Task: estimate the DFT (LDA) result for rhombohedral ReSTe in R3m.
Answer: bulk modulus K 64 GPa